DFT results

With r2SCAN ΔSCF, we obtain for the O atom (of those within 4 Å) whose 1s level changes most at an O vacancy (charge +2) in low-density amorphous InGaZnO4 (5.24 g/cm³) (remark: not checked against measurements; a learned potential made the glass; without the cell's charged background, about 0.2 eV higher per unit of positive charge; some sites aren't minima in HSE06; most sites include a lasting rearrangement of the glass) a core-level O 1s binding-energy shift (relative to its element's mean in the defect-free film, mean over 32 sites) of 0.36 eV, a core-level O 1s binding-energy shift (relative to its element's mean in the defect-free film, lowest of 32 sites) of -1.04 eV, a core-level O 1s binding-energy shift (relative to its element's mean in the defect-free film, highest of 32 sites) of 1.34 eV, a core-level O 1s binding-energy shift (relative to its element's mean in the defect-free film, mean over the 3 sites where it's bonded to 1 Ga and 2 Zn) of 0.41 eV, a core-level O 1s binding-energy shift (relative to its element's mean in the defect-free film, mean over the 3 sites where it's bonded to 2 In, 1 Ga and 1 Zn) of 0.41 eV and a core-level O 1s binding-energy shift (relative to its element's mean in the defect-free film, mean over the 3 sites where it's bonded to 2 In and 1 Zn) of -0.36 eV.